Calculated properties

compound & space group & case & method & result \\
\hline
lithium metathiogermanate (Li2GeS3) & Cc, No. 9 & - & r2SCAN & net magnetic moment μ 0.00 Bohr magnetons per atom \\
lead(II) orthovanadate (Pb3V2O8) & C2/c, No. 15 & - & r2SCAN+rVV10 & net magnetic moment μ 0.00 Bohr magnetons per atom \\
Na3AsS4 & Pmn21 & - & r2SCAN & mean atomic volume 23.9 Å3/atom \\
Li4MnO8V & F-43m, No. 216 & - & r2SCAN & density 3.13 g/cm³; energy above the lowest-energy combination of other phases 109 meV/atom; cohesive energy of the solid 4.69 eV/atom \\
As4CsCu2Ti2 & C222, No. 21 & - & r2SCAN, from the Fermi surface & ⟨ħω_p⟩ 1.43 eV \\
Al2Au2Dy & P4/nmm, No. 129 & - & linear response in r2SCAN & λ 0.47 \\
Lu3YSn2C2 & P3m1 & - & PBEsol & mean linear thermal expansion coefficient at 300 K (full QHA, PBEsol) 12.5 ×10⁻⁶ K⁻¹; PBEsol percentage of the other modes' thermal expansion cancelled at 300 K by phonons that stiffen on expansion 0.0 % \\
CsSn2 & P-3m1, No. 164 & - & PBEsol & electrical resistivity of a square nanowire 8 nm wide at 300 K 106.2 uOhm cm \\
As2CaCu4 & R-3m, No. 166 & - & r2SCAN & density 6.68 g/cm³; energy above the lowest-energy combination of other phases 15 meV/atom; cohesive energy of the solid 3.75 eV/atom; density of states at the Fermi energy 0.19 per eV per atom \\
GeIrY & Pnma, No. 62 & - & r2SCAN & mean atomic volume 18.7 Å3/atom \\
CaS4Sc2 & P21/m, No. 11 & temperature: 300 & Boltzmann equation in r2SCAN & r2SCAN BTE lattice thermal conductivity at 300 K, averaged over x, y and z 4.75 W/mK; κ_lat along the lowest-conductivity axis (T = 300 K, r²SCAN) 2.32 W/mK; maximum-to-minimum directional phonon thermal conductivity ratio at 300 K from the r²SCAN functional 3.4; mean fractional phonon linewidth ⟨Γ/ω⟩ at T = 300 K from r²SCAN 1.2 %; coherence fraction κC/(κP + κC) at 300 K from r2SCAN BTE calculations 5 % \\
CaF6NaSb & P3, No. 143 & - & r2SCAN & energy above the lowest-energy combination of other phases 40 meV/atom \\
Br3MgRb & P4/mbm, No. 127 & - & LDA & TD-DFT optical penetration depth δp at λ = 30.4 nm 77.4 nm; TD-DFT optical penetration depth δp at λ = 58.4 nm 12.0 nm; TDDFT reflectance at 30.4 nm 0.40 %; TDDFT reflectance at 58.4 nm 7.2 %; α⁻¹(30.4 nm)/α⁻¹(58.4 nm) 6.5 \\
YBiTe2 & Cmcm & - & r2SCAN, for the best-conducting or the mean polarisation & lowest plasmon energy (best-conducting or mean polarization) 15.96 eV \\
F4LiOTa & C2, No. 5 & - & r2SCAN & formation energy -3.38 eV/atom \\
BrGaSe & P21/c, No. 14 & - & HSE06 & calculated smallest valence-to-conduction band separation at the same k-point 3.38 eV \\